Calculated properties

Formula, System, Method, Remark, sum of the two in-plane components of the infrared intensity per cell [km/mol]
α-cristobalite SiO2(101) with 4.9 single silanols per nm², "band of the antisymmetric Si-C stretch of CH3 bonded to Si (mixed with the motion of the slab's own bonds; rock of CH3 bonded to Si; 2 modes per cell) at the reacting site before the step O-SiMe3* + ZrCl4 → O-ZrCl3* + SiMe3Cl (earlier: SiMe3(NMe2) binds at O-H and loses NMe2 as HNMe2), 1.6 nm² cell", DFT (PBEsol), "not checked against measurements; less sure, as it couples to atoms that were held; rough, from few k-points", 260